DFT results

Experimentally, TaS3 (orthorhombic, C2221) has a Young's modulus of 350 GPa (298 K, along chain axis, vibrating reed). We ran r2SCAN+rVV10 on monoclinic tantalum trisulfide and found that its modulus of elasticity in shear is 32 GPa and its E is 79 GPa.

When Pd5Si(110) surface (C2/m, monoclinic) is calculated with r²SCAN, the E_vac − EF is 4.98 eV.

We ran r²SCAN on strontium orthoborate (Pnnm, orthorhombic) and found that its net magnetization is 0.00 μB per atom.

As measured, In2S3 (I41/amd) has an electronic permittivity of 6.5. When indium sulfide (I41md, tetragonal) is calculated with r²SCAN, the clamped-ion dielectric permittivity ε(∞) is 4.44.

When rock-salt SnAs (Fm-3m) is calculated with GGA-PBEsol, the crystallographic density Dx is 6.90 g cm⁻³, the E_compound − E_competing phases is -7 meV per atom and the total density of states (TDOS) at EF is 0.31 per eV per atom.

We ran HSE06+D3 on CdAlSbSe (R3m, rhombohedral) and found that its theoretical energy gap is 1.36 eV.

Experimentally, Ga0.75Al0.25N (alloy) has an optical gap of 4.2 eV (film, nanostructure, 10 K, approximate absorption edge, waveguide layer in GaN quantum dot heterostructure, photoluminescence excitation). We ran B3LYP on ordered Ga0.75Al0.25N (Cm, monoclinic) and found that its theoretical energy gap is 3.98 eV.

In experiments on PbTe (Fm-3m), the hole mass is 0.2 m_e (rock salt). When rock-salt lead telluride (carriers: holes) is calculated with HSE06 with spin-orbit coupling where it matters, averaged at 300 K, over all directions, the HSE06 mean hole effective mass mh* is 0.06 m₀.